HSE06 gives a (110) surface slab of MgGeO3 (about 8 Å thick) a calculated lowest direct band-gap energy E_dir of 3.676 eV. LDA predicts that WMoSn (I4/mmm) has an electronic DOS in a window of about ±0.4 eV centered on the Fermi energy of 0.411 states/eV per atom. PBEsol+DMFT gives Fe5Al8 (I-43m) a largest persistent d-electron local moment in the paramagnet of 1.300 μ_B and a maximum short-time (τ = 0) d-shell moment of 2.051 μ_B. HSE06 predicts that the (100) face of Ta8Nb5 (P-1) (10.5 Å film) has an E_vac − E_F of 4.13 eV. r2SCAN gives a (100) surface slab of CaPd4In2 (about 12 Å thick (on the ordered crystal's own axes)) an electronic DOS in a window of about ±0.2 eV centered on the Fermi energy of 0.376 states/eV per atom. HISS gives the (001) face of Sr2Sc2O5 (C2/m) (11.1 Å film) (remark: doubtful: it includes the strain energy of another functional's geometry) a surface energy of 1.07 J m⁻². MS-PBEl predicts that the (001) face of NiSbTe (P2_13) (9.4 Å film) (remark: doubtful: it includes the strain energy of another functional's geometry) has a surface energy of 0.46 J m⁻². PBEsol predicts that a neutral vacant tin site (VSn) in NbNiSn (P6_3/mmc) (36-atom cell) has an electronic DOS in a window of about ±0.4 eV centered on the Fermi energy of 0.868 states/eV per atom. r2SCAN predicts that Sn substituting for Bi (site 1 of 3) in Bi4Se3O4 (Amm2) (25% Sn) has an a-axis length of 7.832 angstrom, a lattice parameter b of 3.990 angstrom, a c-axis lattice parameter of 14.19 angstrom, an average distance from the dopant site to its 4 nearest neighbors of 2.295 angstrom and a volumetric strain based on volume per atom of 1.623 %. r2SCAN gives a (11-20) surface slab of IrRhNi2Al4 (about 8 Å thick ({110} on the underlying cubic axes), with Ag for the outermost Al) an electronic DOS in a window of about ±0.2 eV centered on the Fermi energy of 0.608 states/eV per atom. r2SCAN gives Y2O2Te (I4/mmm) an a-axis length of 3.924 angstrom and a c-axis lattice parameter of 12.46 angstrom. EV93 gives the (010) face of GaTaO4 (Pna2_1) (13.9 Å film) an ionisation energy of 7.48 eV. PBEsol predicts that the (100) face of α-YSF (3.7 Å film) has an ionisation energy of 6.47 eV. r2SCAN predicts that an aluminum-on-zinc substitution (AlZn) (site 3 of 6) in MgZn6O7 (Cm) (1 in 18) has a calculated widest band gap in the vicinity of the Fermi level of 1.524 eV and a calculated E_gap (HOMO-LUMO) of 0.000 eV. r²SCAN+D3(BJ) predicts that MgSbSe3 (R-3) has a median optical excitation energy of 4.254 eV. MACE-MPA-0 (machine-learned potential) gives In3P2Sb (Cm) an atomic volume of 29.4 Å³/atom.